Calculated properties

(0001) face of beta-Si₃N₄ covered with 6.0 OH and 6.0 NH per nm², ordered monolayer of the silanetriol C4H12O3Si (O-H* + R-Si(OH)3 → O-Si(OH)2R* + H2O, R = butyl) by optB88-vdW on rev-vdW-DF2 geometries (remark: not checked against measurements; the silanes aren't cross-linked; a small difference, which magnifies errors) => ΔE per added molecule (2.00 → 4.00 molecules/nm², ΔE < 0 favorable) -0.8 eV
dissociation of adsorbed SiCl₂CH₂CHCH₂ into adsorbed SiClCH₂CHCH₂ and an adsorbed Cl atom on Ni-terminated δ-Ni₂Si(100) (axes b < a < c) by rev-vdW-DF2 (remark: this method missed its lab check) => activation energy from the adsorbed reactant 0.29 eV
HN(CH₃)₂ adsorbed on the Hf/N-terminated HfN(100) surface by RPBE//rev-vdW-DF2 (remark: the same calculation in rev-vdW-DF2 missed its lab check; the program warned about an electronic state) => adsorption energy E_ads (negative = bound) -0.36 eV, reaction energy to form it from the gases CH₄, NH₃ and H₂ 1.83 eV
a-SiO₂ terminated by OH at an areal density of 4.1 nm⁻², band of the rock of CH3 bonded to Si (mixed with the antisymmetric Si-C stretch of CH3 bonded to Si; the 3rd highest in wavenumber of 3 such; 3 modes per cell) at the reacting site after the step O-H* + SiMe3(OEt) → O-SiMe3* + EtOH, 1.5 nm² cell by rev-vdW-DF2 (remark: such values missed their lab check in r2SCAN+rVV10; one small patch, and a learned potential made the glass; the product may have lower forms) => intensity-weighted band centre (harmonic) 678 cm-1
bare Mo(110) versus amorphous Si3N4 with 4.3 NH2 and 4.3 NH per nm², initial uptake of Mo(CO)6 after the inhibitor butanoic acid (100 Pa; a full layer wherever it stays), precursor at 10 Pa by transition-state theory on r²SCAN+rVV10 (no better than guessing on published processes) (remark: this method missed its lab check on sticking probabilities; first steps on ideal surfaces, not a film's selectivity; one patch of a glass that a learned potential made; the slab has a lower form; this approach missed its lab check on selectivity; uptake on Mo(110) is rough) => log10 uptake rate on Mo(110) minus log10 uptake rate on Si₃N₄ at 150 °C -4.8, log10 uptake rate on Mo(110) minus log10 uptake rate on Si₃N₄ at 250 °C -4.5
HfO₂, tetragonal, S.G. P42/nmc, 6.25% of cation sites occupied by Sn, clamped to the polar phase's (001) plane at -2% biaxial strain, in its own lowest orientation, one quasi-random Hf30Sn2O64 cell by r²SCAN+rVV10 (remark: the tetragonal cell is distorted, and is tetragonal only on average) => ECN of Sn 5.8, average bond length of Sn 2.047 Å, ECN of Hf 6.4, average bond length of Hf 2.115 Å, ECN of O 3.2, average bond length of O 2.112 Å
gas-phase reaction AlCl2(Me-amd) → AlCl2 + Me-amd, Me-amd: N,N'-dimethylacetamidinato by a collision-limit estimate on CCSD(T)//PBE0-D3(BJ) (remark: not checked against measurements; the program warned about an electronic state) => log10 k∞ (s⁻¹), upper bound, 200 °C -39.4, log10 k∞ (s⁻¹), upper bound, 300 °C -29.1, log10 k∞ (s⁻¹), upper bound, 400 °C -21.8
amorphous multicomponent oxide with In, Ga and Zn cations in a mole ratio of 1:1:2, O atom (bonded to 1 In, 1 Ga and 1 Zn; 2.65 Å from the defect) at an O vacancy (charge +2; the missing O was bonded to 2 In and 2 Zn; nearest metals Zn at 2.0 Å, In at 2.4 Å, In at 2.4 Å, Zn at 3.0 Å and Ga at 3.4 Å) by HSE06 on r²SCAN geometries (remark: such values missed their lab check; a learned potential made the glass; includes a lasting rearrangement of the glass) => oxygen-17 quadrupolar coupling C_Q 4.98 MHz
reaction Mo(C6H6)(CO)3* + O* → Mo(cyclo[CCHCHCHCHCH])(CO)3* + OH* on Mo(110) by rev-vdW-DF2 (remark: this method missed its lab check) => activation energy relative to the separately adsorbed reactants 2.45 eV
gas-phase dissociation GaF3(thf) → GaF3 + THF, thf: tetrahydrofuran by B2GP-PLYP-D3(BJ)//ωB97X-D3(BJ) (remark: not checked against measurements) => bond dissociation energy at 0 K 1.50 eV
B2 TlLi, r2SCAN structure by r²SCAN+SOC => average carrier speed at the Fermi level 13.0 ×10⁵ m/s
Rh(CH2CHCH2)(CO) adsorbed on Si-terminated MnP-type RhSi(011) (axes b < a < c) by rev-vdW-DF2 (remark: this method missed its lab check) => reaction energy to form it from solid rhodium and gaseous CH₄, H₂O and H₂ 3.17 eV
CaSi2 (space group R-3m), interstitial Cl by PBEsol + defect scattering theory (remark: not checked against measurements; a host atom left its site as it relaxed) => isotropic average of the dilute-limit defect resistivity per at.% 86.2 μΩ cm per at.%
Gd-doped polar orthorhombic ZrO₂ (Pca2₁) with Gd on 6.25% of cation sites and charge-compensating vacancies on 1.56% of O sites, (001) film at -3% biaxial strain, one quasi-random Zr30Gd2O63 cell, uniform polarization reversal with oxygen crossing the cation planes, through Pbcm by PBEsol (remark: the same calculation in r2SCAN+rVV10 missed its lab check; real films switch at far lower fields) => Ec,int from the path's maximum slope, forward direction 18.6 MV/cm, intrinsic Ec from the steepest slope of the path (backward) 15.5 MV/cm
O vacancy near the amorphous Al₂O₃/amorphous InGa₃Zn₂O₈ interface, 0.4 Å into the amorphous Al2O3 from interface 2, total charge +1, reaction: H in the O vacancy → the vacancy + H on a nearby anion by HISS + transition-state theory with a kT/h prefactor (remark: one path at one site in one model; not checked against measurements) => base-10 logarithm of the zero-point-corrected forward rate in s⁻¹ at 125 °C -9.8, base-10 logarithm of the zero-point-corrected forward rate in s⁻¹ at 400 °C -0.3
monoclinic HfO2 (space group P21/c), La on Hf's site next to a vacancy of O, charge +2, spin 1/2, on the O site with 3 Hf at a mean 2.08 Å, about C1 symmetry, nucleus: La with 8 O at 2.22 to 3.26 Å, part of the defect, 3.26 Å from the atom with the most spin by r²SCAN on HSE06 geometries => Voronoi atomic spin population ρ -0.004 electrons
surface reaction SiO(ads) → O(ads) + Si(ads) on Ru(10-11) by harmonic transition-state theory on RPBE//rev-vdW-DF2 => log10(k1/s⁻¹), forward step, T = 200 °C 8.6, log10(k1/s⁻¹), forward step, T = 300 °C 9.3, log10(k1/s⁻¹), forward step, T = 400 °C 9.9, log10 of the reverse rate constant in s⁻¹ at 300 °C, per site at unit coverages 4.4, log10 of the reactive sticking coefficient at 300 °C 0.0
an O vacancy near the interface of amorphous HfO2 on amorphous In3GaZn2O8, 2.9 Å into the amorphous In3GaZn2O8 from interface 1, total charge +1, reaction: H in the O vacancy → the vacancy + H on a nearby anion by HSE06 + transition-state theory with a kT/h prefactor (remark: one path at one site in one model; the products have a lower arrangement; not checked against measurements) => log10 of the reverse-reaction rate per second with zero-point vibrational energy correction, 125 °C 4.0, log10 of the reverse-reaction rate per second with zero-point vibrational energy correction, 400 °C 7.8
fluorite-type CoSi2 (space group Fm-3m), vacancy of Si by PBEsol (remark: not checked against measurements) => principal value of the isotropic elastic dipole tensor, P (positive = expansive) -6.2 eV
gas-phase dissociative electron attachment e⁻ + InCl2(dmae) → InCl(dmae)⁻ + Cl, dmae: 2-dimethylaminoethoxo by PBE0-D3(BJ)//ωB97X-D3(BJ) (remark: not checked against measurements) => thermochemical threshold at 0 K 1.67 eV
fully passivated Si(100)-2×1 with one OH on each dimer atom along one side of the row and one H on each along the other, band of the Si-H stretch of SiH bonded to three Si (4 modes per cell), 1.2 nm² cell by PBEsol => intensity-weighted band centre (harmonic) 2092 cm-1
single C adsorbate per surface cell on the (010) surface of MnP-type PdSi, 137 Å² surface cell by r2SCAN (remark: not checked against measurements) => k∥-conserving fraction of electron reflection 0.56, fraction of electrons undergoing interband reflection 0.54
surface-bound SiH₂I on silicon-terminated NbSi₂(10-12) by optB88-vdW//rev-vdW-DF2 (remark: the same calculation in rev-vdW-DF2 missed its lab check; a bond is so stretched that an adsorbate may be little more than its pieces) => reaction energy to form it from the gases SiH₄, HI and H₂ -1.86 eV
Ca-doped polar orthorhombic Hf₀.₅Zr₀.₅O₂ (Pca2₁) with Ca on 3.12% of cation sites and charge-compensating vacancies on 1.56% of O sites, (111) film at -3% biaxial strain, one quasi-random Zr16Hf15CaO63 cell, uniform polarization reversal with oxygen crossing the cation planes, through Pbcm by LDA (remark: not checked against measurements) => barrier height for polarization switching 121.8 meV per formula unit, energy offset of the reversed-polarization state from the starting state, without dopant migration 2.1 meV per formula unit, Ps = ΔP/2 along the c axis 64.9 μC/cm2
isolated neutral H–Se atom pair, lowest electronic state found, relative to the separate atoms by scalar-relativistic Hartree-Fock (remark: not checked against measurements) => pair interaction energy at an interatomic distance of 1.2 Å -1.052 eV
polar orthorhombic HfO₂ (space group Pca2_1) with 6.25% of the cations replaced by Y and 6.25% by Nb, (001) film at +2% biaxial strain, one quasi-random Hf28Y2Nb2O64 cell by r²SCAN+rVV10 => mean BEC of Y 3.99 e, mean BEC of Hf 5.22 e, mean BEC of Nb 6.12 e, mean BEC of O -2.60 e
glassy InGaZnO₄, O atom (bonded to 1 In, 2 Ga and 1 Zn; 2.36 Å from the defect) at interstitial H (charge +1; as a hydroxyl; nearest metals In at 2.3 Å, Ga at 2.4 Å, In at 2.5 Å, Ga at 2.6 Å and Ga at 2.9 Å) by LAK on r²SCAN geometries (remark: such values missed their lab check; a learned potential made the glass; the sign means little, as η is near 1) => oxygen-17 quadrupolar coupling C_Q -2.33 MHz
the reaction HBr* → Br* + H* on Al-terminated γ-TiAl(110) by optB88-vdW//rev-vdW-DF2 (remark: not checked against measurements) => reaction energy relative to isolated adsorbed species, without coadsorbate interactions -1.74 eV
w-aluminium nitride, nearest-neighbor V_Al–Hᵢ pair, charge 0, Cs symmetry, local vibrational mode: the 3rd highest of 3, a bend or wag of H across its bond to N by r2SCAN (remark: the ground state's spin is unsure) => fraction of the mode's kinetic energy localized on the defect's H atom 0.83, fraction of the mode's kinetic energy on one N atom 1.03 Å from the defect H atom 0.11, angle between the c axis and the displacement of the defect H atom 27 deg
AlN (wurtzite), In content 33.3% of cation sites, (0001) film at +3% biaxial strain, one quasi-random Al32In16N48 cell by r²SCAN+rVV10 => volume per cation 24.72 Å3, lattice constant ratio (c/a) 1.534, ⟨u⟩ 0.3891, mean in-plane stress (tensile positive) 10.4 GPa
Pt adsorbed on free-standing single-layer 2H-MoSe₂ by r²SCAN+rVV10 (remark: not checked against measurements) => binding energy of the free neutral atom to the sheet (positive if bound) 2.99 eV
TS2 of the aqueous Si(OH)₂F-OSi(OH)₃ + F⁻ reaction (Si–O cleavage, cluster model of SiO₂), 3 further explicit waters, etchant at 1 mol/L, associative path; at this point: Si-O breaks by ωB97M-V/SMD//B3LYP-D4 => bond order (Wiberg) of the Si–O linkage to the departing fragment 0.13, IAO-derived charge of the silicon center 2.01 e, intrinsic atomic orbital (IAO) charge of the departing oxygen -1.05 e